First-principles data

K<sub>3</sub>NaAlH<sub>6</sub> (space group P-3m1) was studied in mBJ, where its mBJ-calculated energy gap E<sub>g</sub> equals 0.26 eV. TlMgCl<sub>3</sub> (space group Pnma) was studied in mBJ, where its mBJ-calculated energy gap E<sub>g</sub> equals 3.99 eV.